DFT results

formula & system & theory & remark & result \\
\hline
RuAl(110) with 6.0 Cl per nm² on the terrace & etch step *AlCl + *Cl → AlCl2(g) (the Al is an adatom, and takes Cl from the terrace), 1.00 nm² supercell & r2SCAN+rVV10 & its electronic state is in doubt; r2SCAN+rVV10's magnetism here may be an artefact & Al-Cl distance at the transition state (a bond that the reaction forms) 2.50 Å; Al-Cl distance at the transition state (a bond that the reaction breaks) 2.75 Å; Ru-Cl distance at the transition state (a bond that the reaction breaks) 3.07 Å; lower bound on the transition state's imaginary frequency 96 cm-1 \\
chlorinated α-Al2O3(0001), with 5.1 terminal Cl and 5.1 bridging OH per nm² & etch step *AlCl + *OH + HCl(g) → *AlCl-Cl + H2O(g) (HCl turning OH into H2O), 1.37 nm² supercell & r2SCAN+rVV10 & - & Al-Cl distance at the transition state (a bond that the reaction forms) 2.31 Å; O-H distance at the transition state (a bond that the reaction forms) 1.14 Å; Cl-H distance at the transition state (a bond that the reaction breaks) 1.61 Å; O-Al distance at the transition state (a bond that the reaction breaks, shortest of 3) 2.03 Å; O-Al distance at the transition state (a bond that the reaction breaks, longest of 3) 2.49 Å; lower bound on the transition state's imaginary frequency 103 cm-1 \\
AlN(10-10), with one F on each top Al and one H on each top N & etch step *AlF + *NH + HCl(g) → *AlF-Cl + *NH-H (HCl splitting its H-Cl bond over AlF and NH), 0.93 nm² cell & r2SCAN+rVV10 & - & Al-Cl distance at the transition state (a bond that the reaction forms) 2.42 Å; N-H distance at the transition state (a bond that the reaction forms) 1.15 Å; Cl-H distance at the transition state (a bond that the reaction breaks) 1.67 Å \\